First-principles data

a-Al₀.₆₂Ta₀.₃₁Zr₀.₀₇O₁.₈₄₅
functional: r²SCAN
remark: a learned potential made the glass
εs: 12.465

a-Ge₂₃Se₂₉Te₄₈
functional: r2SCAN+rVV10
remark: a learned potential made the glass
ε(0): 20.0